Bi₃SbSeTe₅ (Cm) by PET-MAD-S 1.6 (machine-learned potential) → wavenumber of the lowest-lying optical phonon at the Brillouin zone centre (negative if imaginary) 35.92 cm⁻¹
Al₆MoTi (C2/m) by PBE → wavenumber of the lowest-lying optical phonon at the Brillouin zone centre (negative if imaginary) 165.4 cm⁻¹